Calculated properties

Calculations on LaPd₂Zn (Pnma, no. 62) with r2SCAN meta-GGA yield a field gradient Vzz (La) of -4.72 ×10²¹ V/m², a field gradient's asymmetry (La) of 0.97, a quadrupole coupling size (La) of 23.5 MHz, a highest NQR line (La) of 4.53 MHz, a field gradient Vzz (Pd) of -8.46 ×10²¹ V/m² and a field gradient's asymmetry (Pd) of 0.71.
Calculations on In7Ga2 (P-31m) with r2SCAN meta-GGA yield a volume of 25.9 Å³/atom.
Calculations on BaNiSi2 (Pmmn) with r2SCAN meta-GGA yield a colour CIELAB (L*) of 71, a colour CIELAB (a*) of 2, a colour CIELAB (b*) of 0.00 and a colour CIELAB (C*) of 2.
With r2SCAN meta-GGA, we obtain for Ti₆PdBi₂ (P6̄2m, no. 189) a largest spin moment within a sphere of 0.76 μB.
With r2SCAN meta-GGA, we obtain for Ir₂NiGa (Fm3̄m, no. 225) an interband ε2 (0.5 eV) of 11, an interband ε2 (0.75 eV) of 9.0, an interband ε2 (1 eV) of 13, an interband ε2 (1.25 eV) of 26, an interband ε2 (1.5 eV) of 33 and an interband ε2 (2 eV) of 30.
Calculations on SrPdZn (P6₃/mmc, no. 194) with r2SCAN meta-GGA yield a mean Bader charge (Sr) of 1.37 e, a mean Bader charge (Pd) of -1.20 e and a mean Bader charge (Zn) of -0.18 e.
With r2SCAN meta-GGA, we obtain for ε-bismuth oxide (Pccn, no. 56) an electrons per atom (filled shells, Bi 6s) of 1.7, a band centre from the valence band top (filled shells, Bi 6s) of -8.24 eV, an electrons per atom (filled shells, Bi 6p) of 1.5, a band centre from the valence band top (filled shells, Bi 6p) of -3.16 eV, an electrons per atom (filled shells, O 2p) of 5.0 and a band centre from the valence band top (filled shells, O 2p) of -2.29 eV.
With r2SCAN meta-GGA, we obtain for LiAuSe (Fddd) a calculated least direct gap with spin-orbit coupling of 1.89 eV.